Computed values

Q: What does revTPSS give for rock-salt TiN (Fm-3m)?
A: The magnetization M is 0.0 μB/atom.

Q: What does r²SCAN+rVV10 give for Gd6WO12 (R-3)?
A: The magnetization M is 0.0 μB/atom.

Q: What does r2SCAN give for monoclinic Cs2Mn2C12O12·2H2O (P21/c)?
A: The magnetization M is 0.0 μB/atom.

Task: estimate the r2SCAN result for monoclinic Sc6 Se5 Si1 (C2/m).
Answer: magnetization M 0.0 μB/atom